Calculated properties

| Compound | Space group | Case | Theory | Remark | Result |
|---|---|---|---|---|---|
| Sb_2O≡Ga• centre near the interface of Al$_2$O$_3$ on Ga-terminated GaSb(001) | - | 0.2 Å into the GaSb from interface 1, the upper cation-terminated (001) face of GaSb against Al2O3, total charge +1, reaction: Ga-H + H on an anion → bare Ga + H2 | HSE06 | one path at one site in one model; not checked against measurements | energy of the transition state relative to the final state 0.22 eV |
| gas-phase dissociative ionization e⁻ + VH(NHMe)3 → VH(NHMe)2⁺ + NHMe + 2 e⁻ | - | - | r²SCAN-D4//ωB97X-D3(BJ) | not checked against measurements | thermochemical reaction threshold ΔE(0 K) 9.82 eV |
| NiAl | Pm-3m | randomly placed S atoms on Al sites, 11.8 per 100 lattice sites, or 24% of the Al sites | LDA on PBEsol geometries | the lattice partly rebuilt itself on relaxing; not fully relaxed | density of states at the Fermi level 0.37 states/(eV atom) |
| 2H-MoTe$_2$ (P63/mmc) substitutionally doped with technetium to 5.4×10²⁰ cm⁻³ (4.17% of the molybdenum sites) | - | 3D bulk layered phase, charge-neutral ordered dopants, undoped r2SCAN+rVV10 cell, mm2 dopant site, no spin-orbit | TASK on r²SCAN+rVV10 geometries | not checked against measurements; another form is close in energy, and other methods may prefer it | supercell magnetic moment per dopant atom 1 μB; Tc magnetic moment 0.63 μB; contribution of Tc's neighbours to the magnetic moment -0.06 μB |
| substitutional nitrogen (N_O) with additional hydrogen near the a-HfO$_2$/a-InGa$_3$Zn$_2$O$_8$ heterointerface | - | distance from interface 1 into the amorphous InGa$_3$Zn$_2$O$_8$: 0.6 Å | r²SCAN | one site in one model; includes a wider rearrangement of the stack; an unsure charge correction; the passivant doesn't stay bonded at the defect; not checked against measurements | dissociation energy for release of a free H atom, defect charge q = +5 in both initial and final states 4.47 eV; hydrogen binding energy (positive when bound, relative to the free atom) for E$_F$ at the top of the valence band of amorphous InGa$_3$Zn$_2$O$_8$ 5.46 eV; binding energy E$_b$ referenced to an isolated H atom, positive for a bound state, for the Fermi level at the middle of the amorphous InGa$_3$Zn$_2$O$_8$ band gap 4.60 eV |
| Pca2₁ Hf$_{0.5}$Zr$_{0.5}$O$_2$ with 12.5% Pr on cation sites, compensated by vacancies on 3.12% of O sites | - | zero stress, one Hf$_{14}$Zr$_{14}$Pr$_4$O$_{62}$ special quasirandom structure (SQS) | PBEsol | not checked against measurements | average high-frequency dielectric constant ε$_∞$ 5.19 |
| the reaction SiH2OC(CH3)(CHC(CH3)(O))* → acac* + SiH2* on Pt(111) | - | acac: acetylacetonate | optB88-vdW//rev-vdW-DF2 | not checked against measurements | ΔE of reaction with adsorbates at infinite separation 0.58 eV |
| gallium mononitride | - | (Be$_\text{Ga}$–V$_\text{Ga}$) defect complex, net spin moment: 2 μB for charge 0, 3 μB for charge -1 | HISS | the same atoms are lower as another defect; may be a broken-symmetry spin state; the spin is unsure; the carrier changes its orbital on the way; such barriers missed their lab check, and real ones can be far lower | Marcus-theory energy barrier to hole capture, initial charge -1 0.27 eV |
| Al(N(CH3)2)(acac) adsorbed on Al/Ru-terminated RuAl(110) | - | acac: acetylacetonate | rev-vdW-DF2 | - | net charge of the adsorbed species by Bader analysis 0.63 e; work function change upon adsorption at one adsorbate per 1.77 nm² -0.83 eV; top harmonic vibrational frequency of the adsorbed species 3117 cm⁻¹ |
| gaseous GaMe2F | - | name: fluorodimethylgallium | binary-encounter-Bethe (BEB) theory on Hartree-Fock orbitals with an ωB97M-V threshold | this method missed its lab check | maximum total electron ionization cross section σ$_{max}$ 9.30 Å² |
| sapphire (aluminum(III) oxide) | - | (Ga$_\text{Al}$–Cu$_\text{i}$) defect complex, charge +2, spin 1/2, about C1 symmetry, nucleus: Cu with 6 O at 1.90 to 2.04 Å and 2 Al at 2.24 to 2.25 Å, part of the defect and with the most spin | r²SCAN on HSE06 geometries | transition-metal guests' couplings missed their lab check; much of the isotropic part may be the PAW potential's error; the orbital term is left out, and may be large | isotropic ⁶³Cu HFCC -205 MHz |
| wurtzite ZnO (10-10) slab, initially bare and then modified by exchanging O for 2 Cl (1.5 per nm²) | - | recoil ejection of Zn from the surface, surface-normal outward recoil, Zn with 2 Zn-O / 2 Zn-Cl bonds to the surface, 2.85 Å below the topmost atom, lateral cell 1.34 nm², 0 K | PBEsol on r²SCAN geometries | not checked against measurements | energy required to fully detach neutral Zn without re-optimisation of any atomic positions 6.76 eV |
| supported In_4 cluster on NH$_2$- and NH-covered β-Si$_3$N$_4$(10-10) (4.5 and 4.5 per nm², respectively) | - | most stable configuration found, no reaction with the surface | rev-vdW-DF2 | the same calculation in r2SCAN+rVV10 missed its lab check | energy gain per atom on clustering of isolated adatoms (positive if clustering is favourable) 0.85 eV; per-atom atomisation energy of the adsorbed cluster into gas-phase atoms, leaving the clean slab 1.64 eV; E_2 + E_2 − E$_N$ (adsorbed clusters, N the total number of atoms) 1.93 eV |
| indium gallium zinc oxide | P2/m, No. 10 | (W$_\text{In}$–V$_\text{Zn}$) defect complex, cation-ordered model, 6-fold O-coordinated In site, mean neighbour distance 2.19 Å, spin moment 0 μB at charge +1 and 1 μB at charge 0 | HSE06 | such values missed their lab check | energy released on relaxing charge state +1 from the equilibrium geometry of charge state 0 to its own 0.89 eV; Huang–Rhys factor on the q = +1 potential energy surface, starting from the q = 0 structure 21; effective phonon energy ħΩ in charge state +1, along the +1/0 configuration coordinate 37 meV; energy released on relaxing charge state 0 from the equilibrium geometry of charge state +1 to its own 0.90 eV; Huang–Rhys factor on the q = 0 potential energy surface, starting from the q = +1 structure 21; effective phonon energy ħΩ in charge state 0, along the +1/0 configuration coordinate 36 meV |
| clean Ta(110) surface after uptake of 4.3 O atoms/nm² | - | 0.92 nm² surface cell | r²SCAN+rVV10 | from a provisional projection | mean ICOHP per O–Ta bond, added O with 3 Ta neighbours -4.86 eV; mean oxygen–tantalum bond order (ICOBI) for added oxygen bound to 3 Ta 0.60 |
| zirconium disilicide | Cmcm, No. 63 | boron trapped by the silicon vacancy, the lowest of the inequivalent Si sites, B next to 2 Si, including the vacancy's formation, B taken from α-rhombohedral B, removed Si referred to the pure element | r²SCAN+rVV10 on rescaled r²SCAN geometries | not checked against measurements | solution energy E$_{sol}$ excluding zero-point energy 0.29 eV |
| CpNiNO + HCl → NiCl(NO) + CpH (gas phase) | - | - | PBE0-D3(BJ)//ωB97X-D3(BJ) | the same calculation in ωB97M-V missed its lab check on activation energies; spin-contaminated; part of the path wasn't followed, so the barrier may be higher; a lower saddle may exist | Δ‡H at 298 K (singlet PES, referenced to separated reactants) 61.1 kJ/mol |
| wurtzite AlN | P63mc | O on N's site next to Si on Al's site, charge -1, spin 1/2, about Cs symmetry, nucleus: Si with 3 N at 1.83 to 1.96 Å, part of the defect and with the most spin | PBEsol on HSE06 geometries | - | Voronoi spin population of the atom 0.250 electrons |
| 1L GaInSe$_3$ (α-In$_2$Se$_3$ prototype, bottom→top Se-Ga-Se-In-Se) | - | vs. polar structure (tetrahedral metal below), AbCaB phase with octahedral metals and centred middle anion, lattice fixed to that of the polar structure | HSE06 on r²SCAN+rVV10 geometries | not checked against measurements | total energy referenced to the polar state 594.49 meV per 5-atom cell |
| amorphous 2:1:3 indium-gallium-zinc oxide | - | O atom (bonded to 2 In and 1 Ga at 1.92 to 2.11 Å), no defects, quench #7 | r²SCAN with semicore states | such values missed their lab check; a learned potential made the glass | nuclear quadrupole coupling constant C_Q of ¹⁷O 6.05 MHz |
| elemental tin | I4$_1$/amd, No. 141 | β-tin-type (A5) structure, tensile loading along [110] with all remaining stresses relaxed to zero | r²SCAN | - | frequency of the softest non-translational phonon mode in a small supercell under 12.5% tensile strain (negative values denote imaginary modes) 0.50 THz |
| BSG oxide with a 4:15 B-to-Si atomic ratio (simulation cell Si$_{30}$B$_8$O$_{72}$) | - | reaction B-O + H2 → B-H + H-O of one molecule with one B-O bond, at a representative 1.36 Å B–O bond, attacked B coordinated by 3 O, leaving O by 1 B and 1 Si, B–O–Si angle 149° | r²SCAN on r²SCAN+rVV10 geometries | barely checked against measurements; the glass is a bond-switching model; probably about 0.2 eV too low, to judge by coupled cluster on molecules | E(TS) − E(free molecule) − E(empty glass) 2.13 eV; activation energy relative to the molecule's lowest-energy state next to the bond 2.13 eV |
| 2H-MoTe$_2$ (P63/mmc) substitutionally doped with iodine to 2.6×10²⁰ cm⁻³ (1% of the tellurium sites) | - | layered bulk crystal, periodic neutral dopants, pristine r2SCAN+rVV10 cell, no SOC | LAK on r²SCAN+rVV10 geometries | the same calculation in HSE06 missed its lab check; the sampled k-points may miss some valleys | Drude effective mass of the pure host with as many conduction electrons on a homogeneous positive background 0.571 mₑ; unscreened free-carrier plasma energy of the undoped crystal with as many electrons and a uniform neutralising background 0.792 eV |
| atomic O on the Mo/Si-terminated tetragonal MoSi2(110) surface | - | 5 O adatoms per cell (9.3 nm⁻²), the most weakly bound one in its preferred site while the rest remain adsorbed | rev-vdW-DF2 | - | maximum host-atom displacement induced by all O atoms in the cell 0.45 angstrom; substrate distortion energy E$_{dist}$ per cell from all oxygen atoms combined 1.45 eV |
| reaction Al(C2H5)2(Cp)* → Al(C2H5)(Cp)* + C2H5* on Al/Cu-terminated η2-CuAl(001) (axes b < c < a) | - | - | optB88-vdW//rev-vdW-DF2 | the same calculation in rev-vdW-DF2 missed its lab check; an adsorbate's ring lies on the surface, and has nearly left its metal | energy barrier for the surface reaction from the adsorbed initial state 0.25 eV |
| amorphous 2:1:2 indium-gallium-zinc oxide | - | O atom (bonded to 1 In, 1 Ga and 2 Zn; to 1 In and 2 Zn without the defect; 3.92 Å from the defect) at an O vacancy holding one H (charge -1; as H on metal; the missing O was bonded to 1 Ga and 3 Zn; nearest metals Zn at 1.7 Å, Ga at 2.1 Å, Zn at 2.5 Å, Zn at 2.8 Å and In at 2.8 Å) | r²SCAN | not checked against measurements; a learned potential made the glass; it may ionize in a larger cell; metals trap two of the electrons, and in HSE06 such forms are almost never as stable as charge +1; without the cell's charged background, about 0.2 eV higher per unit of positive charge; with the core hole its sign may differ | initial-state contribution to the O 1s binding energy shift from the average over O atoms in the defect-free film -0.48 eV; O 1s BE shift (initial state only, same atom, defective minus pristine) 0.01 eV |
| hydroxylated monoclinic HfO2(-111), with 2.3 terminal OH and 2.3 bridging OH per nm² | - | reaction O-H* + Ga(NMe2)3 → O-Ga(NMe2)2* + HNMe2 (first ligand exchange), 1.31 nm² cell | RPBE//r²SCAN+rVV10 | r2SCAN+rVV10 missed its lab check on barriers; the reference surface relaxed to a lower form; the surface rearranged as it relaxed | activation barrier relative to the adsorbed state 0.64 eV; saddle-point energy relative to the separated reactants 0.22 eV; reverse barrier from the adsorbed products 1.10 eV; overall activation energy, largest rise from any state to a later one, with desorption included 0.64 eV |
| reaction Ru(C6H6)(tmm)* → Ru(tmm)* + C6H6* on Ru(0001) precovered with 10.1 O per nm² | - | 1.59 nm² cell, tmm: trimethylenemethane | RPBE//rev-vdW-DF2 | the path may rise further; only an estimate, as no saddle converged; the reactant is unbound in this method, so this means little | energy barrier for the surface reaction from the adsorbed initial state 0.46 eV |
| elemental silicon | - | (Au$_\text{Si}$–In$_\text{Si}$) defect complex, charge 0, spin 1, about C3v symmetry, nucleus: Si with 3 Si at 2.33 to 2.35 Å and 1 In at 2.54 Å, 4.26 Å from the atom with the most spin, mean of 3 alike | r²SCAN on HSE06 geometries | the ground state is unsure; the isotropic part lacks core polarization | A$_{iso}$(²⁹Si) -7.59 MHz; ²⁹Si anisotropic hyperfine parameter b (with A∥ = a + 2b) -2.91 MHz |
| ferroelectric lithium metaniobate | R3c, No. 161 | Ir$_\text{Li}$ | r²SCAN with HSE06 band edges | spin-orbit coupling matters here, and is left out; less sure for a partly filled d or f shell; the host's gap is unsure | trap level E$_t$ − E$_v$ (4+/3+) 1.88 eV; trap depth E$_c$ − E$_t$ (4+/3+) 3.15 eV |
| Cl-terminated Si$_{0.5}$Ge$_{0.5}$(100)-(2×1) (one Cl per dimer atom) | - | one impact of a neutral 25 eV Ar atom, impinging along the normal 0.1 Å from the centre of the widest gap in the top atoms, path 1.85 Å from Ge at depth 1.2 Å and 0.23 Å from Ge at depth 2.5 Å below the top, 0 K substrate | r²SCAN molecular dynamics | the slab is thin for this impact; one trajectory, not a mean | maximum depth d$_{max}$ of Ar below the topmost host atom (negative above it) 1.17 angstrom |
| glassy ZrO$_2$ | - | reaction Zr-O + HBr → Zr-Br + H-O of one molecule with one Zr-O bond, one bond chosen for product stability, 2.01 Å long, coordination 7 O at the attacked Zr and 2 Zr at the leaving O, angle at that O 146° | r²SCAN+rVV10 | a learned potential made the glass | computed electronic gap of the cell at k = 0 before the gas molecule enters 3.95 eV |